Computed values

| Crystal | Case | Method | Remark | Bulk modulus K (VRH) [GPa] | Shear modulus (Voigt–Reuss–Hill average) [GPa] |
|---|---|---|---|---|---|
| polar orthorhombic (Pca21) Hf0.5Zr0.5O2 with La on 6.25% of the cation sites and H on 3.12% of the anion sites | stress-free, one quasi-random Hf15Zr15La2O62H2 cell | GGA-PBEsol | not checked against measurements | 201 | 100 |
| vacancy-compensated Pr-doped Pca2₁ Hf$_{0.5}$Zr$_{0.5}$O$_{2}$, Pr on 6.25% of cation sites and vacancies on 1.56% of O sites | no applied stress, one SQS realization with cell contents Hf$_{15}$Zr$_{15}$Pr$_{2}$O$_{63}$ | DFT-LDA | not checked against measurements | 216 | 103 |
| polar orthorhombic (Pca21) Hf$_{0.5}$Zr$_{0.5}$O$_{2}$ with Sc on 9.38% of the cation sites and P on 9.38% of the cation sites | no applied stress, one SQS realization with cell contents Hf$_{13}$Zr$_{13}$Sc$_{3}$P$_{3}$O$_{64}$ | GGA-PBEsol | not checked against measurements | 175 | 71 |
| Li-doped tetragonal (P42/nmc) HfO$_{2}$ with Li on 6.25% of cation sites and compensating vacancies on 4.69% of O sites | no applied stress, one SQS realization with cell contents Hf$_{30}$Li$_{2}$O$_{61}$ | r2SCAN+rVV10 | not checked against measurements; the tetragonal cell is distorted, and is tetragonal only on average | 189 | 64 |
| polar orthorhombic (Pca21) Hf$_{0.5}$Zr$_{0.5}$O$_{2}$ with Y on 12.5% of the cation sites and Mo on 6.25% of the cation sites | no applied stress, one SQS realization with cell contents Hf$_{13}$Zr$_{13}$Y$_{4}$Mo$_{2}$O$_{64}$ | HSE06 hybrid DFT | not checked against measurements | 162 | 89 |
| Ta- and N-doped o-Hf$_{0.5}$Zr$_{0.5}$O$_{2}$ (Pca2₁), Ta on 12.5% of cation sites and N on 6.25% of anion sites | no applied stress, one SQS realization with cell contents Hf$_{14}$Zr$_{14}$Ta$_{4}$O$_{60}$N$_{4}$ | r2SCAN+rVV10 | not checked against measurements | 226 | 117 |
| polar orthorhombic (Pca21) ZrO2 with Ca on 6.25% of the cation sites and Ta on 12.5% of the cation sites | stress-free, one quasi-random Zr26Ta4Ca2O64 cell | DFT-LDA | not checked against measurements | 219 | 103 |
| P21/c Hf$_{0.5}$Zr$_{0.5}$O$_{2}$ co-doped with 6.25% Y on the cation sublattice and 3.12% Cl on the anion sublattice | no applied stress, one SQS realization with cell contents Hf$_{15}$Zr$_{15}$Y$_{2}$O$_{62}$Cl$_{2}$ | r2SCAN+rVV10 | not checked against measurements | 172 | 96 |